amorphous SiO2 slab bearing 4.1 OH per square nanometer of surface, gain peak (mostly the umbrella of CH3 bonded to C) in the infrared difference spectrum (after less before, reacting groups only, field normal to the surface, 20 cm-1 line width) of the step O-H* + O-Si(nPr)Cl2* → (O)2Si(nPr)Cl* + HCl (earlier: Si(nPr)Cl3 binds at O-H and loses Cl as HCl), 1.5 nm² cell by r2SCAN+rVV10 (remark: such values missed their lab check in r2SCAN+rVV10; one small patch, and a learned potential made the glass; the product may have lower forms) -> harm. freq. 1396 1/cm
P42/mnm phase of SnO2 containing 1.7×10²¹ selenium atoms per cm³ in place of 3.12% of its oxygen atoms, periodic array of neutral dopants, at the undoped r2SCAN lattice, site symmetry m, no spin-orbit coupling by LAK on r2SCAN geometries (remark: not checked against measurements; another form is close in energy, and other methods may prefer it) -> CB velocity ratio (doped/undoped, corrected for zone folding, at the E_F expected for 1 e⁻ per dopant) 0.97, spectral weight of the unfolded conduction band at the hypothetical E_F for n = N_dopant 93 %, Se character of the conduction band at the Fermi level corresponding to one electron per dopant 2.4 %, CB weight on replaced host atom (undoped, at E_F for n = N_dopant) 1.4 %
the aqueous reaction H2O + W(O)2(OH)(NHW(O)2(OH)) → W(O)2(OH)(NH2) + W(O)2(OH)2, undissociated molecules at 1 mol/L in pure water, no explicit solvent by PBE0-D3(BJ)/SMD//B3LYP-D4 (remark: checked against only a few measurements) -> free energy of reaction ΔG_r (T = 25 °C) -48.0 kJ mol⁻¹
AbC-AbC-stacked parallel CaI2 bilayer, sites lettered from the bottom, anions in capitals by r2SCAN+rVV10 -> vertical distance between the nearest atomic planes of adjacent layers 3.460 Å, frequency of the shearing vibration between rigid layers 12.6 1/cm, interlayer breathing frequency ω_LB in the rigid-layer model 24.0 1/cm
2H-WSe2 (P63/mmc) with Sb on 6.25% of the Se sites (2.0×10²¹ cm⁻³), bulk layered crystal, periodic array of neutral dopants, at the undoped r2SCAN+rVV10 lattice, no spin-orbit coupling by HSE06 on r2SCAN+rVV10 geometries (remark: this method missed its lab check) -> conductivity effective mass of the undoped host with the same number of holes in the rigid-band model 0.838 mₑ, unscreened plasma energy of the undoped host in the rigid-band approximation at the same hole concentration 1.82 eV
amorphous TiSi2O6 network, reaction Si-O + H2O → Si-OH + H-O of one molecule with one Si-O bond, at one 1.61 Å bond picked for a low transition state, with the attacked Si bonded to 4 O, and the leaving O to 1 Si and 2 Ti at angles of 111° and 138° to the bond, in the product by r2SCAN+rVV10 (remark: a learned potential made the glass; other bonds change too; the attacked bond doesn't fully break) -> attacked-Si Bader charge 3.26 e, Bader charge on the leaving O atom -1.37 e, atoms-in-molecules (AIM) net charge of the molecule's oxygen -1.44 e, Bader charge of the transferred hydrogen 0.62 e
beta-Ga2O3, tin dopant on a gallium site adjacent to a zinc dopant on a gallium site, charge +1, spin 1/2, on the Ga site with 4 O at a mean 1.84 Å and the Ga site with 6 O at a mean 2.00 Å, about Cs symmetry, nucleus: Sn with 6 O at 2.01 to 2.10 Å, part of the defect, 3.73 Å from the atom with the most spin by DD-PBE0 on HSE06 geometries (remark: the isotropic part lacks core polarization) -> Fermi contact term of the ¹¹⁹Sn hyperfine interaction 7.68 MHz, A_dip(¹¹⁹Sn) (A∥ = A_iso + 2A_dip) -0.44 MHz
Zr solute at the Σ7(321)[-111] STGB of fcc Cu, substituting for Cu 1.6 Å from the boundary plane, one solute atom per 0.96 nm² by r²SCAN (remark: this method missed its lab check) -> segregation energy ΔE_seg from a bulk Cu substitutional site (negative if bound) -0.78 eV
amorphous indium-zinc oxide (1:3 In:Zn), O atom (bonded to 4 Zn; 3.19 Å from the defect) at an O vacancy (charge 0; the missing O was bonded to 1 In and 3 Zn; nearest metals In at 1.7 Å, Zn at 1.8 Å, Zn at 2.1 Å, Zn at 2.5 Å and In at 3.3 Å) by HSE06 on r2SCAN geometries (remark: such values missed their lab check; a learned potential made the glass; it may ionize in a larger cell) -> oxygen-17 quadrupolar coupling C_Q -1.83 MHz
Si28B6P4O75 glass (a borophosphosilicate with Si, B and P in the atomic proportions 14:3:2), reaction Si-O + HCl → Si-Cl + H-O of one molecule with one Si-O bond, at one 1.6 Å bond picked as typical, with the attacked Si bonded to 4 O, and the leaving O to 2 Si at an angle of 138° to the bond by rev-vdW-DF2 on r2SCAN+rVV10 geometries (remark: the same calculation in r2SCAN+rVV10 missed its lab check on reaction energies; the glass is a bond-switching model; the attacked bond doesn't fully break) -> energy of reaction from the separated gas molecule and glass, negative when energetically favored 1.20 eV
4H-SiC, cadmium dopant on a carbon site, 4H polytype, hexagonal (h) C site, neutral, 2 unpaired electrons by r²SCAN -> minimum principal value of the onsite force-constant tensor Φ_ii of the cadmium atom 17.1 eV/Å², on-site force constant of Cd along the intermediate principal axis 17.1 eV/Å², maximum principal value of the onsite force-constant tensor Φ_ii of the cadmium atom 22.7 eV/Å²
perovskite CaTiO3 with 1 In substituting for Ti and 1 H interstitial per 8 formula units, lowest arrangement found, stress-free, space group P1, pseudocubic axes a ≤ b ≤ c by LDA (remark: not checked against measurements; the cell is polar, so this may be a frozen ferroelectric's response; includes local shifts around the defects) -> polarization P from ionic displacements and formal charges 8.0 μC/cm²